compound; symmetry; method; result
Ca-Mg-Ru compound CaMg2Ru; Cmcm, #63; r2SCAN meta-GGA; "orbital-resolved DOS at E_F for Ca 3d (eV⁻¹ per Ca atom) 0.26; orbital-resolved DOS at E_F for Ru 4d (eV⁻¹ per Ru atom) 0.72"
potassium chromium fluoride KCr2F12; P-1, #2; r2SCAN+U+rVV10; "orbital-resolved DOS at E_F for Cr 3d (eV⁻¹ per Cr atom) 1.90; orbital-resolved DOS at E_F for F 2p (eV⁻¹ per F atom) 0.27"
potassium silver protactinium selenide KAgPaSe4; P21/m, #11; r2SCAN+rVV10; "orbital-resolved DOS at E_F for Ag 4d (eV⁻¹ per Ag atom) 0.022; orbital-resolved DOS at E_F for Pa 6d (eV⁻¹ per Pa atom) 0.036; orbital-resolved DOS at E_F for Pa 5f (eV⁻¹ per Pa atom) 0.47; orbital-resolved DOS at E_F for Se 4p (eV⁻¹ per Se atom) 0.075"
palladium zinc silicide Pd5ZnSi; P4/mmm, #123; r2SCAN meta-GGA; "orbital-resolved DOS at E_F for Pd 4d (eV⁻¹ per Pd atom) 0.24; orbital-resolved DOS at E_F for Zn 3d (eV⁻¹ per Zn atom) 0.016; orbital-resolved DOS at E_F for Si 3p (eV⁻¹ per Si atom) 0.51"
lanthanum cerium silicide LaCeSi3; Cmcm, #63; r2SCAN meta-GGA; "orbital-resolved DOS at E_F for La 5d (eV⁻¹ per La atom) 0.43; orbital-resolved DOS at E_F for La 4f (eV⁻¹ per La atom) 0.13; orbital-resolved DOS at E_F for Ce 5d (eV⁻¹ per Ce atom) 0.56; orbital-resolved DOS at E_F for Ce 4f (eV⁻¹ per Ce atom) 0.65; orbital-resolved DOS at E_F for Si 3p (eV⁻¹ per Si atom) 0.20"
Y-Al compound Y4Al; I4/m, #87; r2SCAN meta-GGA; "orbital-resolved DOS at E_F for Y 4d (eV⁻¹ per Y atom) 0.75; orbital-resolved DOS at E_F for Al 3p (eV⁻¹ per Al atom) 0.33"
Sr2AgGe; Fm-3m; r2SCAN meta-GGA; "orbital-resolved DOS at E_F for Sr 4d (eV⁻¹ per Sr atom) 0.47; orbital-resolved DOS at E_F for Ag 4d (eV⁻¹ per Ag atom) 0.049; orbital-resolved DOS at E_F for Ge 4s (eV⁻¹ per Ge atom) 0.017; orbital-resolved DOS at E_F for Ge 4p (eV⁻¹ per Ge atom) 1.12"
CePa3Se8; R-3m; r2SCAN+rVV10; "orbital-resolved DOS at E_F for Ce 5d (eV⁻¹ per Ce atom) 0.021; orbital-resolved DOS at E_F for Ce 4f (eV⁻¹ per Ce atom) 2.05; orbital-resolved DOS at E_F for Pa 6d (eV⁻¹ per Pa atom) 0.041; orbital-resolved DOS at E_F for Pa 5f (eV⁻¹ per Pa atom) 1.02; orbital-resolved DOS at E_F for Se 4p (eV⁻¹ per Se atom) 0.027"
Zr-V-Pt compound Zr2VPt9; P4/mmm, #123; r2SCAN meta-GGA; "orbital-resolved DOS at E_F for Zr 4d (eV⁻¹ per Zr atom) 0.12; orbital-resolved DOS at E_F for V 3d (eV⁻¹ per V atom) 0.86; orbital-resolved DOS at E_F for Pt 5d (eV⁻¹ per Pt atom) 0.34"
Cm3CoAl3Ge2; P-62m, #189; r2SCAN meta-GGA; "Cm-6d N(E_F) in states per eV per Cm atom 0.39; Cm-5f N(E_F) in states per eV per Cm atom 0.035; orbital-resolved DOS at E_F for Co 3d (eV⁻¹ per Co atom) 0.71; orbital-resolved DOS at E_F for Al 3p (eV⁻¹ per Al atom) 0.16; orbital-resolved DOS at E_F for Ge 4s (eV⁻¹ per Ge atom) 0.018; orbital-resolved DOS at E_F for Ge 4p (eV⁻¹ per Ge atom) 0.13"
La-Y-Ga compound LaY2Ga6; P6/mmm, #191; r2SCAN meta-GGA; "orbital-resolved DOS at E_F for La 5d (eV⁻¹ per La atom) 0.75; orbital-resolved DOS at E_F for La 4f (eV⁻¹ per La atom) 0.058; orbital-resolved DOS at E_F for Y 4d (eV⁻¹ per Y atom) 0.75; orbital-resolved DOS at E_F for Ga 4s (eV⁻¹ per Ga atom) 0.011; orbital-resolved DOS at E_F for Ga 4p (eV⁻¹ per Ga atom) 0.17"
strontium magnesium palladium germanide SrMgPdGe2; I-4m2, #119; r2SCAN meta-GGA; "orbital-resolved DOS at E_F for Sr 4d (eV⁻¹ per Sr atom) 0.26; orbital-resolved DOS at E_F for Pd 4d (eV⁻¹ per Pd atom) 0.27; orbital-resolved DOS at E_F for Ge 4s (eV⁻¹ per Ge atom) 0.031; orbital-resolved DOS at E_F for Ge 4p (eV⁻¹ per Ge atom) 0.40"
La-Mg-Ga compound La2MgGa7; P-4m2, #115; r2SCAN meta-GGA; "orbital-resolved DOS at E_F for La 5d (eV⁻¹ per La atom) 0.88; orbital-resolved DOS at E_F for La 4f (eV⁻¹ per La atom) 0.19; orbital-resolved DOS at E_F for Ga 4s (eV⁻¹ per Ga atom) 0.10; orbital-resolved DOS at E_F for Ga 4p (eV⁻¹ per Ga atom) 0.24"
LaPt2Al3; C2/m; r2SCAN meta-GGA; "orbital-resolved DOS at E_F for La 5d (eV⁻¹ per La atom) 0.70; orbital-resolved DOS at E_F for La 4f (eV⁻¹ per La atom) 0.085; orbital-resolved DOS at E_F for Pt 5d (eV⁻¹ per Pt atom) 0.20; orbital-resolved DOS at E_F for Al 3p (eV⁻¹ per Al atom) 0.37"
Sr-Mg-Cu compound SrMg4Cu2; P42/mnm, #136; r2SCAN meta-GGA; "orbital-resolved DOS at E_F for Sr 4d (eV⁻¹ per Sr atom) 0.86; orbital-resolved DOS at E_F for Cu 3d (eV⁻¹ per Cu atom) 0.056"
Y-Ti-Zn compound YTi2Zn9; R-3m, #166; r2SCAN meta-GGA; "orbital-resolved DOS at E_F for Y 4d (eV⁻¹ per Y atom) 0.59; orbital-resolved DOS at E_F for Ti 3d (eV⁻¹ per Ti atom) 0.86; orbital-resolved DOS at E_F for Zn 3d (eV⁻¹ per Zn atom) 0.008"
calcium lanthanum selenide CaLa4Se5; I4/m, #87; r2SCAN+rVV10; "orbital-resolved DOS at E_F for Ca 3d (eV⁻¹ per Ca atom) 0.25; orbital-resolved DOS at E_F for La 5d (eV⁻¹ per La atom) 0.82; orbital-resolved DOS at E_F for La 4f (eV⁻¹ per La atom) 0.19; orbital-resolved DOS at E_F for Se 4p (eV⁻¹ per Se atom) 0.057"
FeNbTe2; P21/c; r2SCAN+rVV10; "orbital-resolved DOS at E_F for Fe 3d (eV⁻¹ per Fe atom) 0.24; orbital-resolved DOS at E_F for Nb 4d (eV⁻¹ per Nb atom) 0.58; orbital-resolved DOS at E_F for Te 5s (eV⁻¹ per Te atom) 0.003; orbital-resolved DOS at E_F for Te 5p (eV⁻¹ per Te atom) 0.099"
lithium calcium aluminum germanide Li2CaAl2Ge2; R-3m, #166; r2SCAN meta-GGA; "orbital-resolved DOS at E_F for Ca 3d (eV⁻¹ per Ca atom) 0.23; orbital-resolved DOS at E_F for Al 3p (eV⁻¹ per Al atom) 0.076; orbital-resolved DOS at E_F for Ge 4s (eV⁻¹ per Ge atom) 0.025; orbital-resolved DOS at E_F for Ge 4p (eV⁻¹ per Ge atom) 0.085"
Ag2Cu2AsO6; C2/m; r2SCAN+U; "orbital-resolved DOS at E_F for Ag 4d (eV⁻¹ per Ag atom) 0.56; orbital-resolved DOS at E_F for Cu 3d (eV⁻¹ per Cu atom) 0.29; orbital-resolved DOS at E_F for As 4s (eV⁻¹ per As atom) 0.002; orbital-resolved DOS at E_F for As 4p (eV⁻¹ per As atom) 0.010; orbital-resolved DOS at E_F for O 2p (eV⁻¹ per O atom) 0.41"
V-Mo compound V2Mo; C2/m, #12; r2SCAN meta-GGA; "orbital-resolved DOS at E_F for V 3d (eV⁻¹ per V atom) 1.08; orbital-resolved DOS at E_F for Mo 4d (eV⁻¹ per Mo atom) 0.51"
Cu-Au-Zn compound Cu2Au3Zn4; Immm, #71; r2SCAN meta-GGA; "orbital-resolved DOS at E_F for Cu 3d (eV⁻¹ per Cu atom) 0.097; orbital-resolved DOS at E_F for Au 5d (eV⁻¹ per Au atom) 0.093; orbital-resolved DOS at E_F for Zn 3d (eV⁻¹ per Zn atom) 0.006"
Sc-Mg-Co compound Sc4Mg5Co2; P2/m, #10; r2SCAN meta-GGA; "orbital-resolved DOS at E_F for Sc 3d (eV⁻¹ per Sc atom) 0.98; orbital-resolved DOS at E_F for Co 3d (eV⁻¹ per Co atom) 0.46"
Ca-Cu-Al compound Ca12Cu6Al; Im-3, #204; r2SCAN meta-GGA; "orbital-resolved DOS at E_F for Ca 3d (eV⁻¹ per Ca atom) 0.60; orbital-resolved DOS at E_F for Cu 3d (eV⁻¹ per Cu atom) 0.049; orbital-resolved DOS at E_F for Al 3p (eV⁻¹ per Al atom) 1.21"